{"compound": "silver copper neptunium chloride AgCuNpCl6", "space_group": "P-31c, No. 163", "method": "r2SCAN+U+rVV10", "depth of the other spin channel's band edge below the valence band maximum [eV]": 0.12, "spin splitting between the conduction band edges [eV]": 0.55}
{"compound": "Mn2CrO5", "space_group": "P2/c", "method": "r2SCAN+U", "depth of the other spin channel's band edge below the valence band maximum [eV]": 1.68, "spin splitting between the conduction band edges [eV]": 1.37}
{"compound": "cesium tungsten fluoride Cs3WF8", "space_group": "I-42m, No. 121", "method": "r2SCAN+U", "depth of the other spin channel's band edge below the valence band maximum [eV]": 2.39, "spin splitting between the conduction band edges [eV]": 0.20}
{"compound": "CaYb2O4", "space_group": "Pnma", "method": "DFT-r2SCAN", "depth of the other spin channel's band edge below the valence band maximum [eV]": 0.49, "spin splitting between the conduction band edges [eV]": 3.05}
{"compound": "Y3GeO7", "space_group": "C2221", "method": "DFT-r2SCAN", "depth of the other spin channel's band edge below the valence band maximum [eV]": 0.08, "spin splitting between the conduction band edges [eV]": 4.34}
{"compound": "CsUPo2", "space_group": "P63/mmc, No. 194", "method": "r2SCAN+rVV10", "depth of the other spin channel's band edge below the valence band maximum [eV]": 1.29, "spin splitting between the conduction band edges [eV]": 0.42}
{"compound": "monoclinic EuI2", "method": "r2SCAN+rVV10", "depth of the other spin channel's band edge below the valence band maximum [eV]": 2.35, "spin splitting between the conduction band edges [eV]": 0.61}
{"compound": "rubidium manganese uranium oxide Rb2MnU3O11", "space_group": "R-3c, No. 167", "method": "r2SCAN+U", "depth of the other spin channel's band edge below the valence band maximum [eV]": 0.43, "spin splitting between the conduction band edges [eV]": 0.04}